{"formula": "WCo3Al2", "sg": "P4/mmm", "xc": "MACE-MPA-0 (machine-learned potential)", "lowest zone-center optical phonon frequency (negative if imaginary) [cm^-1]": 99.98}
{"formula": "Rb4CsH5", "sg": "R-3m", "xc": "SevenNet-0 (machine-learned potential)", "lowest zone-center optical phonon frequency (negative if imaginary) [cm^-1]": 27.58}